Computed values

At the DFT-HSE06 level, a near-interface Si vacancy in SiO2/Si0.75Ge0.25(110) with the Si0.75Ge0.25 strained to match Si (2.9 Å into the Si0.75Ge0.25 from interface 1) (remark: one site in one model; one charge is only metastable; includes a wider rearrangement of the stack; its rebonding leaves an atom further out short of a bond; this method missed its lab check) shows a defect transition level (+1/0) above EV of Si0.75Ge0.25 of -0.21 eV.